Calculated properties

r²SCAN + transition-state theory gives interstitial molecular N2 in amorphous indium gallium oxide (In:Ga = 1:5) (mean over sites beside voids) (remark: a learned potential made the glass; not checked against measurements; a lower hop is often missed; one hop doesn't show how mobile it is) a log10(Γ/s⁻¹) for N2 site-to-site hopping via the lowest barrier, q = 0, T = 100 °C of -14.5, a log10(Γ/s⁻¹) for N2 site-to-site hopping via the lowest barrier, q = 0, T = 250 °C of -6.8 and a log10(Γ/s⁻¹) for N2 site-to-site hopping via the lowest barrier, q = 0, T = 400 °C of -2.6. DD-PBE0 + transition-state theory with r²SCAN prefactors predicts that interstitial H in amorphous In-Hf-Zn oxide (In:Hf:Zn = 3:1:2) (mean over sites) (remark: a learned potential made the glass; not checked against measurements; in r2SCAN it would probably ionise first at some sites) has a log10(k/s⁻¹) for the lowest-barrier M–H → hydroxyl conversion at 100 °C, q = -1 of -0.4, a log10(k/s⁻¹) for the lowest-barrier M–H → hydroxyl conversion at 250 °C, q = -1 of 3.4 and a log10(k/s⁻¹) for the lowest-barrier M–H → hydroxyl conversion at 400 °C, q = -1 of 5.6. HSE06 + transition-state theory with r²SCAN prefactors gives an O vacancy with two H inside, in non-crystalline InGaZnO4 (mean over sites) (remark: a learned potential made the glass; not checked against measurements) a decimal logarithm of the per-second rate of the lowest-barrier step from two metal-bonded H to one metal-bonded H plus a hydroxyl group at 100 °C, charge 0 of -2.7 and a decimal logarithm of the per-second rate of the lowest-barrier step from two metal-bonded H to one metal-bonded H plus a hydroxyl group at 250 °C, charge 0 of 1.9. HISS + transition-state theory with r²SCAN prefactors predicts that interstitial O in amorphous In-Zn oxide (In:Zn = 1:1) (mean over sites) (remark: a learned potential made the glass; not checked against measurements; it may sooner change its charge at most sites; a lower hop is often missed) has a log10(rate/s⁻¹) of O-O bond migration to a new O pair, lowest barrier, q = 0, T = 100 °C of -12.2, a log10(rate/s⁻¹) of O-O bond migration to a new O pair, lowest barrier, q = 0, T = 250 °C of -5.0 and a log10(rate/s⁻¹) of O-O bond migration to a new O pair, lowest barrier, q = 0, T = 400 °C of -0.9. HSE06 + transition-state theory with r²SCAN prefactors predicts that Cl_i in a-Ga-Zn-O (Ga:Zn = 1:1) (mean over sites) (remark: a learned potential made the glass; not checked against measurements; a lower hop is often missed; one hop doesn't show how mobile it is) has a log10 Γ for the lowest-barrier hop of Cl to another site, Γ in s⁻¹, q = -1, 100 °C of -5.5, a log10 Γ for the lowest-barrier hop of Cl to another site, Γ in s⁻¹, q = -1, 250 °C of -0.2 and a log10 Γ for the lowest-barrier hop of Cl to another site, Γ in s⁻¹, q = -1, 400 °C of 2.6. HISS + transition-state theory with r²SCAN prefactors gives O at an interstitial site in amorphous In-Ga-Zn oxide (In:Ga:Zn = 2:1:1 at. ratio) (mean over sites) (remark: a learned potential made the glass; not checked against measurements; it may sooner change its charge at most sites; a lower hop is often missed) a log10(rate/s⁻¹) of O-O bond migration to a new O pair, lowest barrier, q = 0, T = 100 °C of -9.8, a log10(rate/s⁻¹) of O-O bond migration to a new O pair, lowest barrier, q = 0, T = 250 °C of -3.3 and a log10(rate/s⁻¹) of O-O bond migration to a new O pair, lowest barrier, q = 0, T = 400 °C of 0.4. HSE06 + transition-state theory with r²SCAN prefactors gives Cl_i in a-Ga-Zn-O (Ga:Zn = 2:1) (mean over sites) (remark: a learned potential made the glass; not checked against measurements; a lower hop is often missed; one hop doesn't show how mobile it is) a log10 Γ for the lowest-barrier hop of Cl to another site, Γ in s⁻¹, q = -1, 100 °C of -5.0, a log10 Γ for the lowest-barrier hop of Cl to another site, Γ in s⁻¹, q = -1, 250 °C of 0.0 and a log10 Γ for the lowest-barrier hop of Cl to another site, Γ in s⁻¹, q = -1, 400 °C of 2.8. HISS + transition-state theory with r²SCAN prefactors predicts that interstitial H in amorphous In-Sn-Zn oxide (In:Sn:Zn = 3:1:2) (mean over sites) (remark: a learned potential made the glass; not checked against measurements; in r2SCAN it would probably ionise first at some sites; a larger cell would probably lower r2SCAN's barrier at some sites) has a common logarithm of the jump frequency in s⁻¹ for the lowest-barrier H migration step among metal cations, charge state -1, at 100 °C of 1.2 and a common logarithm of the jump frequency in s⁻¹ for the lowest-barrier H migration step among metal cations, charge state -1, at 250 °C of 4.6. r²SCAN + transition-state theory predicts that O_i in a-In-Zn-O (In:Zn = 2:1) (mean over sites) (remark: a learned potential made the glass; not checked against measurements; it may sooner change its charge at most sites; a lower hop is often missed) has a log10(rate/s⁻¹) of O-O bond migration to a new O pair, lowest barrier, q = 0, T = 100 °C of 0.3, a log10(rate/s⁻¹) of O-O bond migration to a new O pair, lowest barrier, q = 0, T = 250 °C of 4.1 and a log10(rate/s⁻¹) of O-O bond migration to a new O pair, lowest barrier, q = 0, T = 400 °C of 6.2. HSE06 (relaxed in HSE06) + transition-state theory with r²SCAN prefactors predicts that one F atom replacing one O atom in amorphous In-Ga-Zn oxide (In:Ga:Zn atomic ratio 1:3:6) (mean over sites) (remark: a learned potential made the glass; not checked against measurements; a lower hop is often missed; one hop doesn't show how mobile it is) has a log10 Γ for the lowest-barrier hop of F to another site, Γ in s⁻¹, q = +1, 100 °C of -5.7, a log10 Γ for the lowest-barrier hop of F to another site, Γ in s⁻¹, q = +1, 250 °C of -0.3 and a log10 Γ for the lowest-barrier hop of F to another site, Γ in s⁻¹, q = +1, 400 °C of 2.6. r²SCAN + transition-state theory gives an O vacancy holding one H in amorphous In-Si-Zn oxide (In:Si:Zn = 3:1:2) (mean over sites) (remark: a learned potential made the glass; not checked against measurements) a common logarithm of the jump frequency in s⁻¹ for the lowest-barrier H migration step among metal cations, charge state +1, at 100 °C of -5.4, a common logarithm of the jump frequency in s⁻¹ for the lowest-barrier H migration step among metal cations, charge state +1, at 250 °C of -0.2 and a common logarithm of the jump frequency in s⁻¹ for the lowest-barrier H migration step among metal cations, charge state +1, at 400 °C of 2.7. r²SCAN + transition-state theory predicts that one F atom replacing one O atom in amorphous In-Ga-Zn oxide (In:Ga:Zn atomic ratio 3:1:1) (mean over sites) (remark: a learned potential made the glass; not checked against measurements; a lower hop is often missed; one hop doesn't show how mobile it is) has a log10 Γ for the lowest-barrier hop of F to another site, Γ in s⁻¹, q = +1, 100 °C of -6.9, a log10 Γ for the lowest-barrier hop of F to another site, Γ in s⁻¹, q = +1, 250 °C of -1.2 and a log10 Γ for the lowest-barrier hop of F to another site, Γ in s⁻¹, q = +1, 400 °C of 1.9. HISS + transition-state theory with r²SCAN prefactors gives O at an interstitial site in amorphous In-Ga-Zn oxide (In:Ga:Zn = 2:1:2 at. ratio) (mean over sites) (remark: a learned potential made the glass; not checked against measurements; it may sooner change its charge at most sites; a lower hop is often missed) a log10(rate/s⁻¹) of O-O bond migration to a new O pair, lowest barrier, q = 0, T = 100 °C of -10.0, a log10(rate/s⁻¹) of O-O bond migration to a new O pair, lowest barrier, q = 0, T = 250 °C of -3.4 and a log10(rate/s⁻¹) of O-O bond migration to a new O pair, lowest barrier, q = 0, T = 400 °C of 0.3. HSE06 (relaxed in HSE06) + transition-state theory with r²SCAN prefactors gives H_i in a-Sn-Zn-O (Sn:Zn = 1:1) (mean over sites) (remark: a learned potential made the glass; not checked against measurements) a log10(k/s⁻¹) for the lowest-barrier proton transfer between O atoms at 100 °C, q = +1 of 5.0, a log10(k/s⁻¹) for the lowest-barrier proton transfer between O atoms at 250 °C, q = +1 of 7.3 and a log10(k/s⁻¹) for the lowest-barrier proton transfer between O atoms at 400 °C, q = +1 of 8.6. HSE06 (relaxed in HSE06) + transition-state theory with r²SCAN prefactors predicts that O_i in a-In-Zn-O (In:Zn = 1:2) (mean over sites) (remark: a learned potential made the glass; not checked against measurements; it may sooner change its charge at most sites; a lower hop is often missed) has a log10(rate/s⁻¹) of O-O bond migration to a new O pair, lowest barrier, q = 0, T = 100 °C of -6.1, a log10(rate/s⁻¹) of O-O bond migration to a new O pair, lowest barrier, q = 0, T = 250 °C of -0.5 and a log10(rate/s⁻¹) of O-O bond migration to a new O pair, lowest barrier, q = 0, T = 400 °C of 2.6. HSE06 + transition-state theory with r²SCAN prefactors gives one Cl atom replacing one O atom in amorphous In-Ga-Zn oxide (In:Ga:Zn atomic ratio 1:3:2) (mean over sites) (remark: a learned potential made the glass; not checked against measurements; a lower hop is often missed; one hop doesn't show how mobile it is) a log10 Γ for the lowest-barrier hop of Cl to another site, Γ in s⁻¹, q = +1, 100 °C of -5.9, a log10 Γ for the lowest-barrier hop of Cl to another site, Γ in s⁻¹, q = +1, 250 °C of -0.5 and a log10 Γ for the lowest-barrier hop of Cl to another site, Γ in s⁻¹, q = +1, 400 °C of 2.5. HISS + transition-state theory with r²SCAN prefactors gives interstitial molecular H2 in amorphous gallium zinc oxide (Ga:Zn = 1:5) (mean over sites beside voids) (remark: a learned potential made the glass; not checked against measurements) a log10(Γ/s⁻¹) for H2 site-to-site hopping via the lowest barrier, q = 0, T = 100 °C of 0.0, a log10(Γ/s⁻¹) for H2 site-to-site hopping via the lowest barrier, q = 0, T = 250 °C of 3.5 and a log10(Γ/s⁻¹) for H2 site-to-site hopping via the lowest barrier, q = 0, T = 400 °C of 5.4. r²SCAN + transition-state theory gives V_O defect in amorphous In-Ti oxide, In/Ti = 5/1 (mean over sites) (remark: a learned potential made the glass; not checked against measurements; leaves out hops that are too fast for the theory, which lowers the mean) a lg(k/s⁻¹) of lowest-barrier vacancy hopping at 400 °C in charge state +2 of 8.6. HISS + transition-state theory with r²SCAN prefactors predicts that an O vacancy in amorphous Sn-Zn oxide (Sn:Zn = 1:2) (mean over sites) (remark: a learned potential made the glass; not checked against measurements) has a lg(k/s⁻¹) of lowest-barrier vacancy hopping at 100 °C in charge state +2 of 5.0, a lg(k/s⁻¹) of lowest-barrier vacancy hopping at 250 °C in charge state +2 of 7.3 and a lg(k/s⁻¹) of lowest-barrier vacancy hopping at 400 °C in charge state +2 of 8.5.